Simulation summary

Compound & Space group & System & Functional & Result \\
\hline
WRh2Co & Ama2, orthorhombic & - & AM05 & D(E) averaged from about 0.2 eV below to about 0.2 eV above EF 0.756 states/eV per atom; electron spin polarization in an energy window around EF 2.23 %; maximum local spin moment 0.527 μ_B \\
FePt2Ag & P4/mmm, tetragonal & cell parameters taken from FePt2Zn & N12 & D(E) averaged from about 0.2 eV below to about 0.2 eV above EF 0.700 states/eV per atom; mean Fermi speed 4.636 10⁵ m/s; electron spin polarization in an energy window around EF -34.19 %; maximum local spin moment 2.751 μ_B; magnetocrystalline anisotropy energy (positive for an easy axis) 0.625 meV per atom; Ku 7.274 MJ/m³ \\
cubic perovskite BaNbO3 & - & (110) in-plane biaxial strain of +2%, no out-of-plane cell relaxation & DFT-LDA & D(E) averaged from about 0.2 eV below to about 0.2 eV above EF 0.262 states/eV per atom \\
Ti4Mo3 & Cm, monoclinic & at 15 GPa & MVS & D(E) averaged from about 0.2 eV below to about 0.2 eV above EF 1.000 states/eV per atom \\
Lu3O & P63/mcm, hexagonal & - & r2SCAN+SOC & D(E) averaged from about 0.2 eV below to about 0.2 eV above EF 0.852 states/eV per atom \\
Sc6In2N & Fm-3m, cubic & (111) in-plane biaxial strain of +3%, no out-of-plane cell relaxation & r2SCAN-L & D(E) averaged from about 0.2 eV below to about 0.2 eV above EF 1.063 states/eV per atom; ΔE vs. the undeformed cell 19.34 meV per atom; mean in-plane stress (negative in compression) 5.233 GPa \\
rock-salt TiC & Fm-3m, cubic & +1% strain along [110], no Poisson relaxation & optB88-vdW & D(E) averaged from about 0.2 eV below to about 0.2 eV above EF 0.149 states/eV per atom \\
Mn5Al2C3 & R-3m & - & DFT (PBEsol) & D(E) averaged from about 0.2 eV below to about 0.2 eV above EF 0.610 states/eV per atom; electron spin polarization in an energy window around EF -17.96 %; maximum local spin moment 2.008 μ_B \\